At the PBEsol level, Co₂CaSi₂ (I4/mmm) shows a ρ_ph(300 K) in the ab plane of 14.12 uOhm cm, a 300 K lattice-scattering resistivity along c of 8.700 uOhm cm, an electron-phonon coupling parameter of 0.178 and a mean free path of electrons at 300 K of 13.42 nm.
At the HSE06 level, TiAgAl2 (P4/mmm) shows a computed band gap E_g of 0.00 eV.
According to r2SCAN, GaTaHfC (P3̄m1) (+1% equibiaxial strain in (112̄0), other strain components zero) (remark: without LO-TO splitting) has a highest Γ-point phonon frequency of 635 cm-1.
At the HSEsol level, Ag4C2S5O (P1) (remark: doubtful: the cell and its end members may not have kept one structure) shows a ΔE_mix vs. P21/m Ag₂CO₃ and P21/m Ag₂CS₃ of -11.23 meV per atom.